DFT results

Compound  Symmetry  System  Functional  Result  lab value
Se  Pbam  -  r2SCAN+D3(BJ)  calculated band gap 0.00 eV  Se (grey selenium): band gap = 1.8 eV (300 K)
BN  -  sheet, +0.8% biaxial strain in its plane  DFT (PBEsol)  average nearest-neighbor distance 1.457 Å; vertical distance between the top and bottom atoms 0.000 Å; minimum first-shell distance around N 1.457 Å; largest N–ligand distance in the first coordination shell 1.457 Å  -